First-principles data

When monoclinic CdZn3Se3Te [Cm, no. 8] is calculated with LDA, the E_f is -0.54 eV atom⁻¹. We ran AM05 on orthorhombic Ti3NbSi2 [Cmmm, no. 65] (remark: doubtful: it includes the strain energy of another functional's geometry) and found that its E_f is -0.63 eV atom⁻¹. We ran TPSS on rhombohedral Li2Cd2PBi [R3m, no. 160] (remark: doubtful: it includes the strain energy of another functional's geometry) and found that its E_f is -0.30 eV atom⁻¹. When orthorhombic LaCuGa2Al [Imm2, no. 44] is calculated with optB88-vdW (remark: doubtful: it includes the strain energy of another functional's geometry), the E_f is -0.54 eV atom⁻¹.